Calculated properties

When Cu2GaBSeS3 [Cc] is calculated with DFT (r2SCAN), the enthalpy of mixing ΔH_mix from the Ama2 end members Cu2GaBSe4 and Cu2GaBS4 is 4.631 meV atom⁻¹.